Calculated properties

Nb [Im-3m], Mg_Nb at the 1/2⟨111⟩ screw dislocation, Burgers vector 1/2⟨111⟩, line along ⟨111⟩, one defect per 8.5 Å of line by PBEsol → shortest interatomic distance to Mg in the bulk crystal 2.87 Å, Löwdin charge of Mg in the bulk 1.16 e